Calculated properties

Formula & Symmetry & System & Method & Remark & Theoretical band-gap energy [eV] & experiment \\
\hline
LiSbTe$_2$ & R-3m, No. 166 & - & PBEsol & - & 0.66 & - \\
(110) zincblende boron nitride surface & - & thickness t = 3.8 Å & LDA & - & 0.38 & bulk BN (cubic (zincblende), F-43m): band gap 6.0 eV (indirect) \\
ordered Sn$_{0.5}$Ge$_{0.5}$Se$_2$ & C2/m, No. 12 & sheet, 1 monolayer & LDA & - & 0.21 & - \\
Zr & - & (10-10) film, about 11 Å thick, with Ti for the outermost Zr & PBEsol & - & 0.00 & - \\
Cu2SnS3 & Cc & (010) surface, 17.4 Å film & HSEsol & - & 0.74 & - \\
SnGeO4 & P21/c & - & HSE06@PBE & - & 2.44 & - \\
AlCuI$_4$ & C2/m, No. 12 & sheet, 1 monolayer & PBE+D3(BJ) & - & 0.54 & - \\
CdSnSeTe & R3m, No. 160 & - & PBE & - & 0.00 & - \\
D019 Ir$_3$W & P6$_3$/mmc, No. 194 & - & LDA & - & 0.00 & - \\
(11-20) ordered Cd$_{0.5}$Zn$_{0.5}$O surface & P3m1, No. 156 & thickness t = 3.4 Å & HSE06@PBE & - & 2.92 & - \\
SnS$_2$ (stannic sulfide) & Fd-3m, No. 227 & (001)-oriented surface, thickness t = 5.2 Å & PBE+D3 & - & 1.33 & bulk SnS2 (CdI2 type, berndtite, P-3m1): band gap 2.2 eV \\
InGaAlP3 & Imm2 & - & r2SCAN & - & 1.83 & - \\
V$_3$Ta$_2$CN$_4$ & I4/mmm, No. 139 & - & PBEsol & - & 0.00 & - \\
PbAgY & P-62m, No. 189 & - & r2SCAN & - & 0.00 & - \\
(010) W$_3$Nb$_2$ surface & Fmmm, No. 69 & thickness t = 6.8 Å & r2SCAN & - & 0.00 & - \\
(10-10) wurtzite gallium mononitride surface & - & thickness t = 5.6 Å & HSE06@PBE & - & 2.94 & bulk GaN (P63mc): band gap 3.42 eV (direct) \\
(010) SnHfS$_4$ surface & Pc, No. 7 & thickness t = 18.9 Å & PBE0@PBE & - & 1.89 & - \\
VTaH & Cm, No. 8 & - & AM05 & - & 0.00 & - \\
SnGeSeTe & Pmc2$_1$, No. 26 & sheet, N = 2 layers & rev-vdW-DF2 & - & 0.76 & - \\
β-Ga2O3 & C2/m & - & PBE & - & 1.96 & band gap 4.8 eV \\
YSc4In3N8 & Pm & - & HSE06 & - & 2.29 & - \\
GeC$_2$N$_4$ & Pn-3m, No. 224 & - & HSE06@PBE & - & 5.66 & - \\
GeSb2Se4 & R3m & sheet, 1 layer & PBE & doubtful: the gap is so narrow that the bands may be crossed or inverted & 0.09 & - \\
ScBiSe$_2$Te & R3m, No. 160 & sheet, 1 monolayer & rVV10 & - & 0.72 & - \\